## CsRbSn2As2 [P3m1]
r²SCAN+rVV10 results
heat of formation: -0.50 eV atom⁻¹

## Bi2FeGaO6 [P21/c]
r²SCAN+U results
largest spin magnetic moment in an atom-centered sphere: 4.00 Bohr magnetons
energy of the most stable non-altermagnetic spin configuration with respect to the most stable altermagnetic one: -0.5 meV per magnetic atom

## Co5Pt2 [C2/m]
DFT (r2SCAN) results
cell volume per atom: 12.3 Å^3/atom

## Hf3Pt3Sb4 [I-43d]
DFT (r2SCAN) results
energy above the convex hull: 100 meV/atom
energy of cohesion: 5.42 eV atom⁻¹
ρ: 12.85 g/cm³
SOC-corrected formation energy: -0.781 eV atom⁻¹

## K2Li2CeO4 [C2/m]
DFT (r2SCAN) results
hole effective mass at 2° from the normal to the bc plane: 3.5 m0
hole effective mass along the b axis: 3.6 m0
hole eff. mass (2° from c): 8.9 m0

## La5Sn11 [Immm]
DFT (r2SCAN) results
La 5d electron count per atom (filled states): 2.3
centroid of the occupied La 5d PDOS (EF = 0): -1.97 eV
La 4f electron count per atom (filled states): 0.1
centroid of the occupied La 4f PDOS (EF = 0): -1.34 eV
Sn 5s electron count per atom (filled states): 1.4
centroid of the occupied Sn 5s PDOS (EF = 0): -6.89 eV

## YScPdPt [F-43m]
DFT (r2SCAN) results
absorption cross section per unit volume of a small sphere in water from 400 to 700 nm: 33 μm²/μm³
absorption cross section per unit volume of a small sphere in water from 700 to 1350 nm: 7.6 μm²/μm³

## RbHoSeS [R3m]
r²SCAN+rVV10 shifted to the HSE06 gap results
zero-frequency electronic refractive index: 2.21
optical dielectric constant: 4.88
refractive index n (λ = 589 nm): 2.33
long-wavelength birefringence: 0.093
double refraction for 589 nm light: 0.124
Abbe number: 14

## C7H7CuINO [P212121]
r²SCAN+rVV10 results
m*_DOS (electrons): 6.9 m0
effective DOS Nc (T = 300 K): 4.5e+20 cm^-3
energy difference between the first and second conduction bands: 0.00 eV
mh: 1.2 m0
hole density-of-states effective mass: 3.6 m0
Nv at 300 K: 1.7e+20 cm^-3

## RbTlSnBr4 [I4mm]
r²SCAN+rVV10 shifted to the HSE06 gap results
zero-frequency electronic refractive index: 2.26
optical dielectric constant: 5.09
refractive index n (λ = 589 nm): 2.27
long-wavelength birefringence: 0.223
double refraction for 589 nm light: 0.057
lowest photon energy with direct absorption coefficient α_dir ≥ 1 μm⁻¹: 1.51 eV

## Sr8Ag2Zn [Cm]
DFT (r2SCAN) results
electronic density of states at the Fermi level N(EF): 0.70 per eV per atom

## KCoTaSe3 [P21/m]
hybrid DFT (HSE06) results
computed Eg: 0.78 eV

## Rb5SiO4(OH) [C2/m]
DFT (r2SCAN) results
cell volume per atom: 19.0 Å^3/atom

## Cd3Al2Si3O12 [Ia-3d]
DFT (r2SCAN) results
O 2p electron count per atom (filled states): 5.2
occupied O 2p band centre relative to the VBM: -2.77 eV

## C26H36Cd2N2S6 [P-1]
r²SCAN+rVV10 results
mean N Bader volume: 7.3 Å³
mean H Bader volume: 6.5 Å³
mean Cd Bader volume: 19.6 Å³
mean C Bader volume: 10.5 Å³
mean S Bader volume: 30.5 Å³

## ordered Au3In0.5Ga0.5 [P4/mmm]
DFT (r2SCAN) results
reflectance (λ = 450 nm): 51 %
reflectance (λ = 550 nm): 69 %
reflectance (λ = 633 nm): 75 %
reflectance (λ = 650 nm): 75 %